Q: What does r2SCAN meta-GGA give for an O atom (bonded to 3 In and 1 Ga; 3.32 Å from the defect) at interstitial H (charge -1; as H on metal; nearest metals In at 1.8 Å, In at 1.9 Å, In at 2.6 Å, Zn at 3.2 Å and In at 3.6 Å) in amorphous InGaZnO4 quenched at 270 K/ps (remark: such values missed their lab check; a learned potential made the glass; usually not the lowest form at this charge)?
A: The quadrupole coupling C_Q of ¹⁷O is -2.65 MHz and the field-gradient asymmetry η is 0.56.